DFT results

We ran r2SCAN+rVV10 on the (530) facet of NF3 (I-43m, no. 217) and found that its surface energy is 0.04 J/m2.
When Co2NiPt (Cmcm, no. 63) is calculated with r2SCAN, the formation energy is -0.12 eV/atom.
We ran r2SCAN+U on RbNi2CoO6 (C2/m, no. 12) and found that its theoretical least direct gap is 1.94 eV.
We ran Boltzmann equation in PET-MAD, on a structure that the potential relaxed and DFT didn't on Rb4Cu2HgO4 (C2/m, no. 12) (temperature: 300) and found that its mean lattice thermal conductivity at 300 K by the Boltzmann equation in a learned potential is 0.55 W/(m K), its lattice thermal conductivity in its best direction at 300 K by the Boltzmann equation in a learned potential is 0.66 W/(m K), its lattice thermal conductivity in its worst direction at 300 K by the Boltzmann equation in a learned potential is 0.43 W/(m K), its ratio of the best direction's lattice thermal conductivity to the worst's at 300 K by the Boltzmann equation in a learned potential is 1.52, its mean lattice thermal conductivity with one isotope of each element at 300 K by the Boltzmann equation in a learned potential is 0.55 W/(m K) and its mean width of the phonons, as a share of their frequency, at 300 K by the Boltzmann equation in a learned potential is 6.70 %.
We ran r2SCAN on CaTaN2 (R-3m, no. 166) and found that its volume is 12.0 Å³/atom.
We ran r2SCAN with independent particles and HSE06's gap, at 589 nm on wurtzite GaN and found that its birefringence at 589 nm, if that lies below the direct gap is 0.028 and its refractive index at 589 nm, if that lies below the direct gap is 2.29.
When Ti2NbB6 (P6/mmm, no. 191) is calculated with phonons alone in PBEsol, at 300 K, the mean free path of electrons at 300 K is 20.6 nm.
When Ir4Si5 (P21/m, no. 11) is calculated with r2SCAN, the density is 11.58 g/cm³, the energy above competing phases is -4 meV/atom, the cohesive energy is 6.48 eV/atom and the states at Fermi level is 0.14 per eV per atom.